First-principles data

ferroelectric orthorhombic hafnium dioxide, nitrogen atom occupying an oxygen lattice site neighboring a silicon atom occupying a hafnium lattice site, most stable configuration of each charge state
functional: HSE
remark: its two charges lie on unlike sites or axes; not checked against measurements
transition level above the valence band top at a hydrostatic volume change of -1.5% (+1/-1): 2.340 eV
transition level above the valence band top at a hydrostatic volume change of +1.5% (+1/-1): 2.311 eV
transition level above the valence band top at -2% biaxial strain in the (001) plane (+1/-1): 2.415 eV
transition level above the valence band top at -1% strain under uniaxial stress along [100] (+1/-1): 2.333 eV
transition level above the valence band top at +1% strain under uniaxial stress along [100] (+1/-1): 2.313 eV

a-InGaZnO₄ (cooling rate 270 K/ps), O atom (bonded to 1 In, 1 Ga and 1 Zn; to 2 In, 1 Ga and 1 Zn without the defect; 3.10 Å from the defect) at an O vacancy (charge +2; the missing O was bonded to 1 In, 1 Ga and 1 Zn; nearest metals Zn at 2.1 Å, In at 2.5 Å, Ga at 3.0 Å, Ga at 3.1 Å and Ga at 3.5 Å)
functional: LAK on r2SCAN geometries
remark: such values missed their lab check; a learned potential made the glass
quadrupole coupling C_Q of ¹⁷O: 5.52 MHz

OSiMe3/OH-terminated a-SiO₂ (2.1 and 2.1 groups/nm², respectively), band of the symmetric C-H stretch of CH3 bonded to Si (9 modes per cell), 1.5 nm² supercell
functional: rev-vdW-DF2
remark: not checked against measurements; one small patch, and a learned potential made the glass
infrared intensity (per cell, field normal to the surface): 14 km/mol

Mo(110) (clean surface), MoCl5 adsorbed on a full inhibitor layer of trimethoxy(phenyl)silane (bound by SiPh(OMe)3 → SiC9H13O3* + ½ H2; 1.3 per nm²), 10 Pa gas pressure, 1.54 nm² cell
functional: transition-state theory on optB88-vdW//r2SCAN+rVV10
remark: not checked against measurements; with estimated vibrations
log10 of the equilibrium fractional coverage by the intact molecule, ignoring reactions (400 °C): 0.0

amorphous Al2O3 with 7.2 OH per nm², reaction O-H* + AlMe2(OiPr) → O-AlMe(OiPr)* + CH4 (AlMe2(OiPr) = isopropoxodimethylaluminium) at a full inhibitor layer of aniline (bound by aniline + OH* → C6H6N* + H2O; 4.5 per nm²), less one molecule per cell,, 1.11 nm² cell
functional: HSE06-D3(BJ)//r2SCAN+rVV10
remark: not checked against measurements; an unconfirmed saddle; one patch of a glass that a learned potential made; other bonds change too; the slab has a lower form
transition-state energy (relative to the separated reactants): -0.40 eV
activation barrier (from the adsorbed state): 0.66 eV
shift of the transition-state energy by the inhibitor (inhibited less uninhibited surface, each at its best site): 1.49 eV

bond scission of adsorbed CH₃CH₂CH₃ that gives CH₃CH₂CH₂* and H* on ruthenium (101̄5)
functional: optB88-vdW//rev-vdW-DF2
remark: not checked against measurements
reaction energy (each species adsorbed separately): -0.26 eV